First-principles data

Ga₂Se₂Te, two-dimensional crystal, in the Sb₂Se₂Te lattice | PBEsol | avg. NN distance rNN 2.702 angstrom | thickness between the outermost atoms 5.831 angstrom | mean distance d_avg of the 6 nearest atoms from the Ga site 2.777 angstrom
Mg₂SeTe [No. 31] | PBEsol+D3 (remark: doubtful) | mh* (harmonic average over directions) 0.519 m₀